DFT results

Calculations on rutile HfO2 [P42/mnm] (at 9 GPa) with GGA-PBEsol yield an enthalpy referenced to the fluorite-type polymorph of 89.13 meV/atom.